Simulation summary

formula  space group  case  theory  result  lab value
FeSeI  Pmn21, #31  -  r²SCAN+rVV10  crystal density 4.84 g/cc; E_coh 3.31 eV per atom  -
MnFeSiO4  Cmc21  -  r²SCAN+U  crystal density 4.49 g/cc; energy relative to the most stable decomposition products 36 meV/atom  MnFeSiO4 (olivine, Pnma): density 4.249 g/cm³ (298 K, X-ray diffraction)
CaFeO3  Pnma, #62  -  PBE+U  crystal density 4.32 g/cc; N(EF) 0.10 per eV per atom  -
Mg5Ni2Mn5O7  P4/mmm  -  r²SCAN  crystal density 5.15 g/cc; energy relative to the most stable decomposition products 44 meV/atom; E_coh 4.82 eV per atom; N(EF) 0.15 per eV per atom  -
Ca4NiO5  R-3m  -  r²SCAN+U  crystal density 3.91 g/cc; energy relative to the most stable decomposition products 49 meV/atom  -
CePd6Bi  Fm-3m, #225  -  r²SCAN  crystal density 11.68 g/cc; energy relative to the most stable decomposition products 33 meV/atom; E_coh 4.36 eV per atom; N(EF) 0.81 per eV per atom  -
Co2Ge  Pnma, #62  -  r²SCAN  crystal density 9.30 g/cc; energy relative to the most stable decomposition products 81 meV/atom; E_coh 4.43 eV per atom; N(EF) 0.58 per eV per atom  Co2Ge (hexagonal, P63/mmc): density 8.91 g/cm³
thiospinel CuCo2S4  -  -  PBE  crystal density 4.83 g/cc; energy relative to the most stable decomposition products -49 meV/atom; E_coh 4.12 eV per atom; N(EF) 0.70 per eV per atom  density 4.83 g/cm³ (carrollite, calculated from X-ray cell)
Mg2Ir2Ge  C2/c  -  r²SCAN  crystal density 9.53 g/cc; E_coh 4.78 eV per atom; N(EF) 0.15 per eV per atom  -
Cs3La2Bi3  Pmmn, #59  -  r²SCAN+rVV10  crystal density 5.51 g/cc; energy relative to the most stable decomposition products 164 meV/atom; E_coh 3.06 eV per atom  -
IrZn  Pm-3m, #221  -  r²SCAN  crystal density 15.81 g/cc; E_coh 4.47 eV per atom; N(EF) 0.79 per eV per atom  -
Li3NiCoMnO6  C2, #5  -  r²SCAN+U  crystal density 4.78 g/cc; energy relative to the most stable decomposition products 12 meV/atom  Li3NiCoMnO6 (R-3m): density 4.7 g/cm³
Hg(CN)2  I-42d, #122  -  r²SCAN+rVV10  crystal density 4.28 g/cc; energy relative to the most stable decomposition products 585 meV/atom; E_coh 4.58 eV per atom  density 3.996 g/cm³ (tetragonal, 298 K)
Ho2Au5  C2/m, #12  -  PBE  crystal density 15.27 g/cc; energy relative to the most stable decomposition products 47 meV/atom; N(EF) 0.38 per eV per atom  -
Te2O5  P-1, #2  -  r²SCAN+D4  crystal density 5.92 g/cc  Te2O5 (P21): density 5.69 g/cm³
CrOsO4  P2/c, #13  -  r²SCAN+U  crystal density 8.25 g/cc; energy relative to the most stable decomposition products 16 meV/atom  -
Tl3NbTe4  I-43m, #217  -  r²SCAN  crystal density 6.84 g/cc; energy relative to the most stable decomposition products 0 meV/atom; E_coh 3.14 eV per atom  -
Os2FeSn  Fm-3m, #225  -  r²SCAN  crystal density 15.32 g/cc; energy relative to the most stable decomposition products 305 meV/atom; E_coh 5.74 eV per atom; N(EF) 0.47 per eV per atom  -
α-SrTa2O6  -  -  r²SCAN  crystal density 7.63 g/cc; energy relative to the most stable decomposition products -30 meV/atom; E_coh 7.16 eV per atom  -
NiMnO(PO4)  C2/c, #15  -  r²SCAN  crystal density 4.36 g/cc; energy relative to the most stable decomposition products -9 meV/atom; E_coh 5.23 eV per atom  -
Cs5S2Cl  Pna21  -  r²SCAN+rVV10  crystal density 4.00 g/cc; E_coh 2.93 eV per atom  -
Cu2S  P4212, #90  -  r²SCAN+rVV10  crystal density 5.42 g/cc; E_coh 3.95 eV per atom; N(EF) 0.03 per eV per atom  Cu2S (chalcocite, monoclinic, P21/c): density 5.6 g/cm³; Cu2S (phase not stated): cohesive energy 3.55 eV per atom (heats of formation)
HoPt4Au2Hg  I4/mmm, #139  -  vdW-DF3-opt2  crystal density 18.50 g/cc; N(EF) 0.294 per eV per atom  -
HgIBr  P21, #4  -  r²SCAN+rVV10  crystal density 6.33 g/cc; energy relative to the most stable decomposition products 10 meV/atom; E_coh 1.65 eV per atom  -
CsSrI3  Imma  no spin  r²SCAN+U  crystal density 3.89 g/cc  CsSrI3 (Cmcm): density 4.25 g/cm³ (single crystal, Eu-doped)
FeB-type TiSi  Pnma  -  r²SCAN  crystal density 4.28 g/cc; energy relative to the most stable decomposition products -45 meV/atom; E_coh 5.47 eV per atom; N(EF) 0.24 per eV per atom  density 4.34 g/cm³ (FeB type)
Ba2FeNbO6  Fm-3m, #225  -  r²SCAN+U  crystal density 6.44 g/cc; energy relative to the most stable decomposition products -46 meV/atom  -
Be2B2O5  Ima2, #46  -  r²SCAN  crystal density 2.66 g/cc; E_coh 6.42 eV per atom  -
RbTaCl6  Fm-3m, #225  -  r²SCAN+rVV10  crystal density 2.27 g/cc; energy relative to the most stable decomposition products 122 meV/atom; E_coh 3.90 eV per atom  -
Fe(OH)Cl  Cmc21, #36  -  r²SCAN  crystal density 3.45 g/cc; energy relative to the most stable decomposition products 56 meV/atom; E_coh 3.91 eV per atom  -
CoMoCl5  C2/m, #12  -  r²SCAN+U  crystal density 3.22 g/cc; energy relative to the most stable decomposition products 20 meV/atom  -
NiSc7Br12  R-3  -  r²SCAN+rVV10  crystal density 4.28 g/cc; energy relative to the most stable decomposition products -6 meV/atom; E_coh 4.31 eV per atom  -